quartz (SiO$_{2}$) in P3$_{2}$21, pair made of F at the O position and a vacant Si site, charge 0, spin 1/2, about C1 symmetry, nucleus: O with 2 Si at 1.61 to 1.62 Å, 2.52 Å from the atom with the most spin / PBEsol on HSE06 geometries / isotropic ¹⁷O hyperfine coupling a: 0.45 MHz / axial ¹⁷O hyperfine coupling b (A∥ = a + 2b): -14.7 MHz / quadrupole coupling eQVzz/h of ¹⁷O: -4.57 MHz / net spin on the atom (in its Voronoi cell): 0.085 electrons